- diffusion of the N vacancy along the Σ7 (21-30) twin boundary in WC-type TaN: RPBE (remark: not checked against measurements) E_segr vs the same defect in bulk TaN (<0 = bound) -2.64 eV